{"formula": "Pt2Al3", "sg": "P-3m1, no. 164", "case": "magnesium atom occupying a platinum lattice site, 1 in 18", "xc": "AM05", "density of states within about 0.4 eV of the Fermi level [states/eV per atom]": 0.188}
{"formula": "CaBi2RuO6", "sg": "R3, no. 146", "case": "neutral bismuth vacancy (site 1 of 2), 30-atom cell", "xc": "hybrid DFT (HSE06)", "density of states within about 0.4 eV of the Fermi level [states/eV per atom]": 0.001, "net spin moment of the cell [μB]": 9, "largest spin moment on one atom [μB]": 1.848}
{"formula": "Sc4AgCu2Zn", "sg": "R-3m, no. 166", "case": "platinum atom occupying a copper lattice site, 1 in 8", "xc": "DFT (PBEsol)", "density of states within about 0.4 eV of the Fermi level [states/eV per atom]": 0.868}
{"formula": "Ti4Nb4Rh", "sg": "I4/mmm, no. 139", "case": "vanadium atom occupying a niobium lattice site, 1 in 12", "xc": "DFT (PBEsol)", "density of states within about 0.4 eV of the Fermi level [states/eV per atom]": 1.337}